Relaxed structures from a DFT study of B on N's site at the perfect screw dislocation in BN (F-43m)

They can include metastable forms and reference structures, such as a clean host or a free molecule. Learned potentials proposed many of the starting structures, and made any amorphous part.

The defect in the perfect supercell (B289N287, charge -2), relaxed in r2SCAN:
576
Lattice="13.2641 -12.5055 0 13.2641 12.5055 0 0 0 10.2107" pbc="T T T"
N 13.263 -10.94 0.001
B 14.732 -10.422 0
N 14.733 -8.858 0
N 10.315 -8.85 0.001
B 11.786 -8.335 0
B 16.207 -8.336 0
N 7.368 -6.767 0
N 11.786 -6.77 0
N 16.203 -6.777 0.001
B 13.259 -6.252 0
B 8.84 -6.249 0
N 8.84 -4.685 0
N 13.257 -4.689 0
N 17.672 -4.697 0.002
B 5.894 -4.165 0
B 10.314 -4.166 0
B 14.735 -4.17 0
N 5.895 -2.602 0
N 10.313 -2.603 0
N 14.729 -2.607 0
N 19.117 -2.608 0.023
N 23.626 -2.609 0.023
B 2.945 -2.084 0
B 7.367 -2.08 0
B 11.789 -2.084 0
B 16.212 -2.09 -0.001
B 20.629 -2.082 0.012
N 2.947 -0.52 0
N 7.368 -0.519 0
N 11.789 -0.521 0
N 16.21 -0.523 0
N 20.62 -0.481 0.023
N 25.061 -0.518 0.003
B 4.418 0.002 0
B 8.842 0.004 0
B 13.266 -0.001 0
B 26.521 -0.003 0
N 4.419 1.563 0
N 8.843 1.563 0
N 13.266 1.561 0
N 17.687 1.565 0
N 22.108 1.576 0.002
B 5.893 2.088 0
B 10.319 2.086 0
B 14.742 2.082 -0.001
B 19.164 2.085 -0.001
N 5.892 3.644 0
N 10.321 3.642 0.001
N 14.741 3.646 0
N 19.159 3.656 0
B 7.369 4.175 0
B 11.793 4.17 0
B 16.215 4.168 0
B 20.633 4.172 0
N 7.368 5.723 0.003
N 11.796 5.727 0.001
N 16.215 5.732 0
B 8.851 6.254 0.009
B 13.265 6.253 0
B 17.686 6.255 0
N 8.86 7.773 0.023
N 13.27 7.812 0.001
N 17.687 7.819 0
B 10.307 8.343 0
B 14.736 8.336 0
N 14.743 9.899 0.001
B 11.791 10.412 0.009
B 12.521 -10.424 1.276
N 12.523 -8.856 1.276
N 16.945 -8.858 1.276
B 9.577 -8.335 1.276
B 13.996 -8.337 1.276
N 9.577 -6.768 1.277
N 13.994 -6.774 1.277
N 18.419 -6.776 1.276
B 11.05 -6.251 1.276
B 15.471 -6.253 1.276
B 6.631 -6.249 1.276
B 19.9 -6.246 1.272
N 6.631 -4.685 1.276
N 11.049 -4.687 1.276
N 15.465 -4.693 1.277
N 19.897 -4.692 1.276
B 8.104 -4.165 1.276
B 12.524 -4.168 1.276
B 16.947 -4.17 1.274
B 21.381 -4.162 1.265
N 3.687 -2.604 1.276
N 8.104 -2.602 1.276
N 12.522 -2.605 1.276
N 16.93 -2.608 1.284
N 21.373 -2.609 1.319
B 5.157 -2.081 1.276
B 9.578 -2.081 1.276
B 13.999 -2.086 1.276
B 18.417 -2.094 1.272
B 22.84 -2.098 1.265
N 0.74 -0.521 1.278
N 5.158 -0.519 1.276
N 9.579 -0.52 1.276
N 13.999 -0.523 1.276
N 18.417 -0.518 1.279
N 22.845 -0.522 1.276
B 2.207 0 1.276
B 6.63 0.004 1.276
B 11.054 0.001 1.276
B 15.479 -0.004 1.275
B 19.902 0.007 1.272
B 24.311 -0.008 1.272
N 2.209 1.564 1.277
N 6.631 1.564 1.276
N 11.056 1.561 1.276
N 15.476 1.562 1.276
N 19.892 1.581 1.284
N 24.316 1.566 1.276
B 3.681 2.087 1.276
B 8.106 2.088 1.276
B 12.531 2.083 1.276
B 16.954 2.081 1.275
B 21.369 2.085 1.274
N 8.108 3.643 1.278
N 12.532 3.644 1.276
N 16.951 3.649 1.276
N 21.369 3.656 1.277
B 5.157 4.173 1.276
B 9.585 4.167 1.28
B 14.005 4.167 1.276
B 18.424 4.171 1.276
N 9.59 5.713 1.285
N 14.006 5.729 1.276
N 18.423 5.737 1.276
B 11.057 6.252 1.279
B 15.476 6.252 1.276
N 11.066 7.807 1.282
N 15.479 7.815 1.276
B 12.529 8.334 1.279
B 16.948 8.339 1.276
N 12.547 9.897 1.285
B 14.003 10.418 1.28
B 19.166 -4.167 2.548
B 22.107 -0.009 2.548
N 13.262 -10.942 2.553
B 14.733 -10.422 2.552
N 10.314 -8.855 2.553
N 14.734 -8.858 2.553
B 11.786 -8.338 2.552
B 16.209 -8.335 2.552
N 7.368 -6.767 2.553
N 11.785 -6.772 2.553
N 16.207 -6.775 2.553
B 13.26 -6.253 2.553
B 17.686 -6.25 2.551
B 8.84 -6.25 2.553
N 8.84 -4.685 2.553
N 13.257 -4.69 2.553
N 17.682 -4.692 2.553
B 5.894 -4.165 2.552
B 10.313 -4.166 2.553
B 14.735 -4.17 2.553
N 5.895 -2.602 2.552
N 10.313 -2.603 2.553
N 14.729 -2.607 2.555
N 19.155 -2.609 2.556
N 23.592 -2.611 2.558
B 2.948 -2.084 2.553
B 7.367 -2.08 2.553
B 11.788 -2.084 2.552
B 16.209 -2.089 2.553
B 20.647 -2.095 2.554
N 2.949 -0.52 2.553
N 7.368 -0.519 2.553
N 11.789 -0.522 2.552
N 16.208 -0.522 2.554
N 20.634 -0.517 2.556
N 25.057 -0.523 2.553
B 4.419 0.003 2.553
B 8.842 0.003 2.553
B 13.266 -0.002 2.552
B 17.691 -0.005 2.551
N 4.42 1.564 2.553
N 8.844 1.562 2.553
N 13.266 1.561 2.552
N 17.685 1.566 2.554
N 22.107 1.566 2.553
B 5.894 2.088 2.553
B 10.32 2.084 2.553
B 14.742 2.082 2.552
B 19.162 2.088 2.553
B 23.577 2.08 2.551
N 5.894 3.647 2.553
N 10.322 3.639 2.554
N 14.742 3.645 2.552
N 19.158 3.656 2.554
B 7.371 4.173 2.552
B 11.795 4.167 2.553
B 16.215 4.168 2.552
B 20.632 4.171 2.553
N 7.372 5.728 2.553
N 11.799 5.724 2.554
N 16.215 5.732 2.552
B 8.85 6.253 2.553
B 13.268 6.25 2.553
B 17.686 6.255 2.552
N 8.851 7.806 2.558
N 13.274 7.811 2.554
N 17.687 7.819 2.552
B 10.321 8.333 2.552
B 14.74 8.335 2.553
N 14.747 9.899 2.555
B 11.791 10.414 2.553
B 13.259 12.502 2.552
B 12.522 -10.424 3.829
N 12.524 -8.857 3.829
N 16.946 -8.858 3.829
B 9.577 -8.337 3.829
B 13.996 -8.337 3.829
N 9.576 -6.77 3.829
N 13.996 -6.774 3.829
N 18.421 -6.775 3.829
B 11.049 -6.252 3.829
B 15.473 -6.252 3.829
B 6.631 -6.249 3.829
N 6.631 -4.685 3.829
N 11.048 -4.688 3.829
N 15.469 -4.691 3.829
N 19.898 -4.694 3.829
B 8.104 -4.165 3.829
B 12.523 -4.168 3.829
B 16.951 -4.169 3.829
B 21.38 -4.171 3.829
N 3.689 -2.604 3.829
N 8.104 -2.602 3.829
N 12.521 -2.605 3.829
N 16.942 -2.608 3.829
N 21.374 -2.61 3.829
B 5.158 -2.081 3.829
B 9.578 -2.082 3.829
B 13.998 -2.086 3.829
B 18.429 -2.091 3.829
B 22.848 -2.094 3.829
N 0.739 -0.522 3.829
N 5.158 -0.519 3.829
N 9.579 -0.52 3.829
N 13.998 -0.522 3.829
N 18.422 -0.522 3.829
N 22.847 -0.523 3.829
B 2.208 0 3.829
B 6.631 0.004 3.829
B 11.055 0 3.829
B 15.478 -0.003 3.829
B 19.903 -0.005 3.829
B 24.314 -0.007 3.829
N 2.209 1.564 3.829
N 6.632 1.564 3.829
N 11.056 1.559 3.829
N 15.475 1.563 3.829
N 19.896 1.569 3.829
N 24.316 1.563 3.829
B 3.682 2.087 3.829
B 8.107 2.088 3.829
B 12.531 2.082 3.829
B 16.953 2.082 3.829
B 21.37 2.081 3.829
N 8.108 3.645 3.829
N 12.533 3.642 3.829
N 16.95 3.65 3.829
N 21.369 3.652 3.829
B 5.158 4.173 3.829
B 9.585 4.168 3.829
B 14.006 4.166 3.829
B 18.423 4.172 3.829
N 9.587 5.723 3.829
N 14.008 5.727 3.829
N 18.422 5.738 3.829
B 6.637 6.256 3.829
B 11.059 6.25 3.829
B 15.478 6.252 3.829
N 11.065 7.808 3.829
N 15.481 7.815 3.829
B 12.531 8.333 3.829
B 16.95 8.338 3.829
N 12.537 9.896 3.829
B 14.002 10.418 3.829
N 13.262 -10.942 5.105
B 14.733 -10.422 5.105
N 10.314 -8.855 5.105
N 14.734 -8.858 5.105
B 11.786 -8.338 5.105
B 16.209 -8.335 5.105
N 7.368 -6.767 5.105
N 11.785 -6.772 5.105
N 16.207 -6.775 5.105
B 13.26 -6.253 5.105
B 17.686 -6.25 5.106
B 8.84 -6.25 5.105
N 8.84 -4.685 5.105
N 13.257 -4.69 5.105
N 17.682 -4.692 5.105
B 5.894 -4.165 5.105
B 10.313 -4.166 5.105
B 14.735 -4.17 5.105
B 19.166 -4.167 5.11
N 5.895 -2.602 5.105
N 10.313 -2.603 5.105
N 14.729 -2.607 5.103
N 19.155 -2.609 5.101
N 23.592 -2.611 5.1
B 2.948 -2.084 5.104
B 7.367 -2.08 5.105
B 11.788 -2.084 5.105
B 16.209 -2.089 5.104
B 20.647 -2.095 5.104
N 2.949 -0.52 5.105
N 7.368 -0.519 5.105
N 11.789 -0.522 5.105
N 16.208 -0.522 5.104
N 20.634 -0.517 5.101
N 25.057 -0.523 5.104
B 4.419 0.003 5.105
B 8.842 0.003 5.105
B 13.266 -0.002 5.105
B 17.691 -0.005 5.107
B 22.107 -0.009 5.11
N 4.42 1.564 5.105
N 8.844 1.562 5.105
N 13.266 1.561 5.105
N 17.685 1.566 5.104
N 22.107 1.566 5.105
B 5.894 2.088 5.105
B 10.32 2.084 5.104
B 14.742 2.082 5.106
B 19.162 2.088 5.104
B 23.577 2.08 5.106
N 5.894 3.647 5.105
N 10.322 3.639 5.103
N 14.742 3.645 5.105
N 19.158 3.656 5.103
B 7.371 4.173 5.106
B 11.795 4.167 5.104
B 16.215 4.168 5.105
B 20.632 4.171 5.105
N 7.372 5.728 5.104
N 11.799 5.724 5.103
N 16.215 5.732 5.105
B 8.85 6.253 5.105
B 13.268 6.25 5.104
B 17.686 6.255 5.105
N 8.851 7.806 5.1
N 13.274 7.811 5.103
N 17.687 7.819 5.105
B 10.321 8.333 5.106
B 14.74 8.335 5.104
N 14.747 9.899 5.103
B 11.791 10.414 5.105
B 13.259 12.502 5.106
N 21.373 -2.608 6.339
B 12.521 -10.424 6.382
N 12.523 -8.856 6.381
N 16.945 -8.858 6.381
B 9.577 -8.335 6.382
B 13.996 -8.337 6.381
N 9.577 -6.768 6.381
N 13.994 -6.774 6.381
N 18.419 -6.776 6.381
B 11.05 -6.251 6.381
B 15.471 -6.253 6.382
B 6.631 -6.249 6.381
B 19.9 -6.246 6.385
N 6.631 -4.685 6.381
N 11.049 -4.687 6.381
N 15.465 -4.693 6.38
N 19.897 -4.692 6.382
B 8.104 -4.165 6.381
B 12.524 -4.168 6.381
B 16.947 -4.17 6.383
B 21.381 -4.162 6.393
N 3.687 -2.604 6.381
N 8.104 -2.602 6.382
N 12.522 -2.605 6.381
N 16.93 -2.608 6.374
B 5.157 -2.081 6.382
B 9.578 -2.081 6.382
B 13.999 -2.086 6.381
B 18.417 -2.094 6.386
B 22.84 -2.098 6.393
N 0.74 -0.521 6.38
N 5.158 -0.519 6.381
N 9.579 -0.52 6.382
N 13.999 -0.523 6.382
N 18.417 -0.518 6.378
N 22.845 -0.522 6.382
B 2.207 0 6.381
B 6.63 0.004 6.381
B 11.054 0.001 6.382
B 15.479 -0.004 6.382
B 19.902 0.007 6.386
B 24.311 -0.008 6.386
N 2.209 1.564 6.381
N 6.631 1.564 6.381
N 11.056 1.561 6.381
N 15.476 1.562 6.382
N 19.892 1.581 6.374
N 24.316 1.566 6.381
B 3.681 2.087 6.381
B 8.106 2.088 6.381
B 12.531 2.083 6.382
B 16.954 2.081 6.382
B 21.369 2.085 6.383
N 8.108 3.643 6.38
N 12.532 3.644 6.381
N 16.951 3.649 6.382
N 21.369 3.656 6.38
B 5.157 4.173 6.382
B 9.585 4.167 6.378
B 14.005 4.167 6.382
B 18.424 4.171 6.382
N 9.59 5.713 6.373
N 14.006 5.729 6.381
N 18.423 5.737 6.381
B 11.057 6.252 6.379
B 15.476 6.252 6.382
N 11.066 7.807 6.375
N 15.479 7.815 6.381
B 12.528 8.334 6.379
B 16.948 8.339 6.382
N 12.547 9.897 6.373
B 14.003 10.418 6.378
N 19.117 -2.608 7.635
N 23.626 -2.609 7.634
B 20.629 -2.082 7.646
N 20.62 -0.481 7.635
B 8.851 6.254 7.648
N 8.86 7.773 7.634
B 11.791 10.412 7.648
N 13.264 -10.94 7.657
B 14.732 -10.422 7.658
N 14.733 -8.858 7.657
N 10.315 -8.85 7.657
B 11.786 -8.335 7.658
B 16.207 -8.336 7.658
N 7.368 -6.767 7.658
N 11.786 -6.77 7.657
N 16.203 -6.777 7.657
B 13.259 -6.252 7.658
B 17.682 -6.251 7.659
B 8.84 -6.249 7.658
N 8.84 -4.685 7.658
N 13.257 -4.689 7.657
N 17.672 -4.696 7.656
B 5.894 -4.165 7.658
B 10.314 -4.166 7.658
B 14.735 -4.17 7.658
B 19.166 -4.161 7.669
N 5.895 -2.602 7.658
N 10.313 -2.603 7.658
N 14.729 -2.607 7.657
B 2.945 -2.084 7.658
B 7.367 -2.08 7.658
B 11.789 -2.084 7.658
B 16.212 -2.09 7.659
N 2.947 -0.52 7.658
N 7.368 -0.519 7.658
N 11.789 -0.521 7.658
N 16.21 -0.523 7.658
N 25.061 -0.518 7.655
B 4.418 0.002 7.658
B 8.842 0.004 7.658
B 13.266 -0.001 7.658
B 17.695 -0.007 7.66
B 22.101 -0.011 7.669
B 26.521 -0.003 7.657
N 4.419 1.563 7.658
N 8.843 1.563 7.658
N 13.266 1.561 7.658
N 17.686 1.565 7.658
N 22.108 1.577 7.656
B 5.893 2.088 7.658
B 10.319 2.086 7.658
B 14.742 2.082 7.658
B 19.164 2.085 7.659
B 23.576 2.085 7.659
N 5.892 3.644 7.657
N 10.321 3.642 7.657
N 14.741 3.646 7.658
N 19.159 3.656 7.657
B 7.369 4.174 7.657
B 11.793 4.17 7.658
B 16.215 4.168 7.658
B 20.633 4.172 7.658
N 7.368 5.723 7.655
N 11.796 5.727 7.657
N 16.215 5.732 7.658
B 13.265 6.253 7.658
B 17.686 6.255 7.658
N 13.27 7.812 7.657
N 17.687 7.819 7.658
B 10.307 8.343 7.657
B 14.736 8.336 7.658
N 14.743 9.899 7.657
B 12.523 -10.418 8.934
N 12.526 -8.852 8.934
N 16.941 -8.863 8.934
B 9.577 -8.334 8.934
B 13.996 -8.335 8.934
N 9.577 -6.767 8.934
N 13.995 -6.773 8.934
N 18.408 -6.79 8.934
B 11.05 -6.251 8.934
B 15.47 -6.252 8.934
B 19.886 -6.251 8.934
B 6.631 -6.249 8.934
N 6.631 -4.684 8.934
N 11.049 -4.686 8.934
N 15.464 -4.693 8.934
N 19.867 -4.731 8.934
B 8.104 -4.165 8.934
B 12.524 -4.168 8.934
B 16.948 -4.17 8.934
B 21.373 -4.186 8.934
N 3.686 -2.604 8.934
N 8.104 -2.602 8.934
N 12.522 -2.605 8.934
N 16.935 -2.609 8.934
B 21.372 -2.608 8.934
B 5.156 -2.081 8.934
B 9.578 -2.081 8.934
B 14 -2.086 8.934
B 18.437 -2.096 8.934
B 22.86 -2.082 8.934
N 0.738 -0.522 8.934
N 5.157 -0.519 8.934
N 9.579 -0.52 8.934
N 13.999 -0.523 8.934
N 18.423 -0.522 8.934
N 22.872 -0.482 8.934
B 2.205 -0.001 8.934
B 6.63 0.004 8.934
B 11.054 0.001 8.934
B 15.48 -0.004 8.934
B 19.911 -0.011 8.934
B 24.31 0.008 8.934
N 2.207 1.562 8.934
N 6.631 1.564 8.934
N 11.055 1.561 8.934
N 15.476 1.562 8.934
N 19.895 1.577 8.934
N 24.326 1.58 8.934
B 3.679 2.085 8.934
B 8.106 2.089 8.934
B 12.53 2.084 8.934
B 16.955 2.081 8.934
B 21.37 2.084 8.934
N 8.107 3.645 8.934
N 12.531 3.645 8.934
N 16.951 3.649 8.934
N 21.369 3.658 8.934
B 5.152 4.169 8.934
B 9.583 4.173 8.934
B 14.004 4.168 8.934
B 18.424 4.171 8.934
N 9.587 5.721 8.934
N 14.005 5.729 8.934
N 18.423 5.737 8.934
B 11.051 6.258 8.934
B 15.476 6.253 8.934
N 11.058 7.812 8.934
N 15.478 7.816 8.934
B 12.521 8.337 8.934
B 16.947 8.339 8.934
N 12.538 9.897 8.934
B 13.996 10.418 8.934
B 17.682 -6.251 10.209
B 19.166 -4.161 10.2
B 17.695 -0.007 10.209
B 22.101 -0.011 10.2
B 23.576 2.085 10.209
